* Sr3Y2BiCu3FeO12 (Amm2): r2SCAN+U linear pressure coefficient of E_g 0.0 meV/GPa, calculated V(dE_g/dV) 0.00 eV, log-log slope of magnetic moment versus volume 0.13, inverse volume compressibility 125 GPa